{"compound": "ZrTiSn2Te8", "space_group": "Cm", "method": "HSE", "remark": "doubtful: it includes the strain energy of another functional's geometry", "alloy formation enthalpy from the Cmc21 parent compounds TiSnTe4 and ZrSnTe4 [meV atom⁻¹]": 1.607}